DFT results

Calculations on one impact of a neutral 8 eV He atom on pristine tungsten (100) surface (incident along the normal, on a line that passes 1.36 Å from W at the top and 1.23 Å from W 1.5 Å below the top, slab at 0 K, at the moment of the greatest force on the projectile) with r2SCAN (remark: not checked against measurements; one trajectory, not a mean) yield a relative potential energy (reference: substrate at rest, projectile far from the surface) of 6.41 eV.